First-principles data

Mg4VO5 (space group I4/m) was studied in HSE (remark: not the ground state), where its magnetization M equals 0.3 Bohr magnetons per atom.

GdCuOSe (space group P4/nmm) was studied in LDA+U+SOC, where its magnetization M equals 1.7 Bohr magnetons per atom.

Within r²SCAN, Nb2CrMn3Ru6 (space group C2/m) is found to have a magnetization M of 1.1 Bohr magnetons per atom.

A (10-10) slab of Nb2Cu3Al (space group P63/mmc) (4.3 Å film) was studied in GGA-PBEsol, where its magnetization M equals 0.0 Bohr magnetons per atom.

Within r2SCAN+rVV10, a (11-20) slab of NaTl2CrCl6 (space group P-3m1) (13.8 Å film) is found to have a magnetization M of 0.3 Bohr magnetons per atom.

A (010) film of Cr2O3 (about 8 Å thick) was studied in HSE (remark: not the ground state), where its magnetization M equals 1.2 Bohr magnetons per atom.

Fe3B2 (space group P4/mbm) was studied in DFT-LDA, where its magnetization M equals 1.0 Bohr magnetons per atom.

Within r²SCAN, a (100) slab of Gd2Te3 (space group Pnma) (11.9 Å film) is found to have a magnetization M of 2.8 Bohr magnetons per atom.

A (10-10) slab of Li3PrSb2 (space group P-3m1) (7.9 Å film) was studied in r²SCAN, where its magnetization M equals 0.3 Bohr magnetons per atom.

Within r²SCAN, ZnRhF6 (space group R-3) is found to have a magnetization M of 0.1 Bohr magnetons per atom.

A (11-20)-oriented slab of CsReCl6 (about 14 Å thick (on the ordered crystal's own axes)) was studied in GGA-PBEsol, where its magnetization M equals 0.2 Bohr magnetons per atom.

Within r²SCAN, alpha-Gd2S3 is found to have a magnetization M of 2.8 Bohr magnetons per atom.

LiErNiSn (space group F-43m) was studied in HSE, where its magnetization M equals 0.8 Bohr magnetons per atom.

Within PBEsol+SOC, a (0001)-oriented slab of CrAl3 (about 9 Å thick) is found to have a magnetization M of 0.4 Bohr magnetons per atom.

Within GGA-PBEsol, a (010) slab of FeCo2B (space group Pnma) (9.8 Å film) is found to have a magnetization M of 1.2 Bohr magnetons per atom.

Within HSE, the (110) surface of CoCrO4 (space group Cmcm) (13.4 Å film) is found to have a magnetization M of 0.6 Bohr magnetons per atom.

The (101) surface of Fe5Pt4Pd (space group P4/mmm) (10.6 Å film) was studied in DFT-LDA, where its magnetization M equals 1.7 Bohr magnetons per atom.

Within HSE, Sm2CrMoO8 (space group I-4m2) is found to have a magnetization M of 1.0 Bohr magnetons per atom.

Within HSE, a (010) slab of IrNi5 (space group Cm) (7.6 Å film) is found to have a magnetization M of 0.9 Bohr magnetons per atom.

A (0001) slab of Fe2Al (space group P-3m1) (10.2 Å film) was studied in DFT-LDA, where its magnetization M equals 1.4 Bohr magnetons per atom.

Within OFR2, quaternary Heusler TiFeCoSn is found to have a magnetization M of 0.3 Bohr magnetons per atom.

Within HISS, the (100) surface of Cu2MnSiS4 (space group I-42m) (7.9 Å film) is found to have a magnetization M of 0.6 Bohr magnetons per atom.

Within GGA-PBEsol, a (10-11) slab of CaIr2O6 (space group P-31m) (13.2 Å film) is found to have a magnetization M of 0.2 Bohr magnetons per atom.

Within GGA-PBEsol, a (100) slab of Co2Pd2Ni5 (space group C2/m) (15.4 Å film) is found to have a magnetization M of 0.9 Bohr magnetons per atom.

A (100) slab of CaMnOS (space group Cmc21) (5.6 Å film) was studied in r2SCAN+rVV10 (remark: not the ground state), where its magnetization M equals 1.2 Bohr magnetons per atom.

Within r²SCAN, KRuO3 (space group P21/c) is found to have a magnetization M of 0.2 Bohr magnetons per atom.

A (001) slab of ThCrS3 (space group Pnma) (5.8 Å film) was studied in r²SCAN (remark: not the ground state), where its magnetization M equals 0.8 Bohr magnetons per atom.

Within BEEF-vdW, a (100) film of Pt2Pd2Sn (about 9 Å thick ({100} on the underlying tetragonal axes), with Ni for the outermost Pd) is found to have a magnetization M of 0.1 Bohr magnetons per atom.

Within HSE, a (101) slab of ThFe2Ge2 (space group I4/mmm) (11.3 Å film) is found to have a magnetization M of 1.0 Bohr magnetons per atom.

Within GGA-PBEsol, the (11-20) surface of NiAs-type CoSb (space group P63/mmc) (3.8 Å film) is found to have a magnetization M of 0.2 Bohr magnetons per atom.

FeSeO4 (space group Pmn21) was studied in r²SCAN (remark: not the ground state), where its magnetization M equals 0.7 Bohr magnetons per atom.

Os2AlInO8 (space group P-1) was studied in r²SCAN, where its magnetization M equals 0.2 Bohr magnetons per atom.